crystal & system & method & remark & result \\
\hline
α-cristobalite SiO$_{2}$(101) terminated by 4.9 non-geminal single silanol groups per nm² & reaction O-WF5* + H2O2 → O-WF4(OOH)* + HF (co-reactant's ligand exchange; following O-H* + WF6 → O-WF5* + HF; the grafted W is bonded to one O of the surface), 1.63 nm² cell & HSE06-D3(BJ)//r²SCAN+rVV10 & not checked against measurements & adsorption energy of the reactant before it reacts (negative values mean binding) -0.73 eV; ΔE$_{rxn}$ from the separated reactants to the separated products 0.31 eV; E$_{rxn}$ at the most stable site found (separated products vs. separated reactants) -0.05 eV; energy of the adsorbed products relative to the separated reactants, before desorption 0.29 eV; desorption energy E$_{des}$ (gaseous product) 0.02 eV \\
Si(100)-(2×1):H with one H on each dimer atom & etch step (*Si)2SiF2 + HF(g) → (*Si)SiF3 + *SiH (HF breaking the Si-Si back bond; once the site has reacted with 1 HF), 1.18 nm² cell & ωB97M-V//r²SCAN+rVV10 & not checked against measurements & ΔE$_{ads}$ before reaction (negative if bound) -0.28 eV; reaction energy with the separated reactants as the zero of energy -1.32 eV \\
Si$_{0.5}$Ge$_{0.5}$(100)-2×1 capped with one H per dimer atom & etch step (*Ge)2(*SiH)GeH + H2O(g) → (*Ge)2GeH(OH) + *SiH2 (H2O breaking the Ge-Si dimer bond), 1.22 nm² cell & r²SCAN+rVV10 & not checked against measurements; one random arrangement of the alloy & ΔE$_{ads}$ before reaction (negative if bound) -0.25 eV; reaction energy with the separated reactants as the zero of energy -0.09 eV \\